crystal & system & method & remark & mean d(N-Hf) of the bonds to the surface [Å] & mean d(Si-O) of the bonds to the surface [Å] & mean q$_{B}$ of the largest adsorbed fragment of each molecule [e] & inhibitor-induced change in the dipole moment of the cell, relative to the uninhibited surface, positive if its positive end points away from the surface [e Å] \\
\hline
a-HfO$_{2}$ (6.7 OH/nm²) & inhibitor layer of (3-aminopropyl)triethoxysilane (bound by APTES + H* → SiC7H18NO2* + C2H6O), 1.19 nm² cell, 0.8 molecules per nm² & r2SCAN+rVV10 & one patch of a glass that a learned potential made & 2.43 & 1.63 & 0.88 & 0.32 \\